Computed values

Bi2O5Te [Aem2, #39], shells: O 2p by PBEsol-1/2 on O 2p => excess of the least direct gap over the band gap in PBEsol-1/2 on O 2p 0.00 eV